At the r2SCAN with HSE06 band edges level, the sodium self-interstitial in Ta3NaO8 in Ibam shows a trap level Et − Ev (0/+) of 4.22 eV and a trap depth Ec − Et (0/+) of 0.01 eV.